DFT results

r²SCAN ΔSCF on r²SCAN+rVV10 geometries run on a-SiO2 (4.1 Si-CH3/nm²), F atom (in a molecule with no bond to the surface; bonded to C; one of 6 alike) of intact adsorbed hexafluoroacetylacetone (enol), surface coverage 0.69 nm⁻² (remark: not checked against measurements; one small patch, and a learned potential made the glass; at best metastable, as a reacted form is lower) finished: F 1s core-level shift vs. C-bonded F lying 1.34 Å from its non-hydrogen neighbour in gaseous Hhfac = -1.07 eV, initial-state part of the F 1s shift (relative to F bonded to C in gaseous Hhfac, 1.34 Å from its heavy neighbour) = -0.36 eV, final-state (screening) part of the F 1s shift (relative to F bonded to C in gaseous Hhfac, 1.34 Å from its heavy neighbour) = -0.71 eV
r²SCAN ΔSCF on r²SCAN+rVV10 geometries run on amorphous Si3N4 with 4.3 NH2 and 4.3 NH per nm², F atom (bonded to Cl; accepting an H bond from N; one of 3 alike) of intact adsorbed ClF3, coverage 0.86 per nm² (remark: not checked against measurements; one small patch, and a learned potential made the glass; the surface is metastable, as it has a lower form; at best metastable, as a reacted form is lower; less sure, as electrons probably drifted into a level that the hole pulls down) finished: ΔE_b(F 1s) relative to the Cl-bound F site in an isolated ClF3 molecule (1.71 Å from its non-H neighbor) = -4.13 eV, final-state (screening) part of the F 1s shift (relative to F bonded to Cl in gaseous ClF3, 1.71 Å from its heavy neighbour) = -2.06 eV